Simulation summary

| formula | case | theory | remark | result |
|---|---|---|---|---|
| a free-standing (-111) film of 5 cation layers cut from monoclinic (P21/c) Hf0.5Zr0.5O2 | Hf and Zr in alternate planes, with 1 NH3 taken up on each face per 44 Å² cell | r2SCAN+rVV10 | not checked against measurements | ECN of cation layer 1 from each surface, averaged over the two sides 6.15; ECN of cation layer 2 from each surface, averaged over the two sides 6.8; ECN of cation layer 3 from each surface, averaged over the two sides 6.8 |
| substrate-free ZrO2 film with a thickness of 4 cation layers, cut parallel to the (110) plane of the polar Pca21 crystal | bare slab, polar direction along c | r2SCAN+rVV10 | not checked against measurements | ECN of cation layer 1 from each surface, averaged over the two sides 5.3; ECN of cation layer 2 from each surface, averaged over the two sides 6.6 |
| free-standing HfO2 slab (parent phase: tetragonal P42/nmc, orientation: (110), cation layers: 6) | indices for (a, b, c) = (3.6, 3.6, 5.2) Å, 1 HF(ads) per 26 Å² on each side | r2SCAN+rVV10 | not checked against measurements; it may have no barrier to the lower form; only metastable | ECN of cation layer 1 from each surface, averaged over the two sides 6.2; ECN of cation layer 2 from each surface, averaged over the two sides 7.1; ECN of cation layer 3 from each surface, averaged over the two sides 6.7 |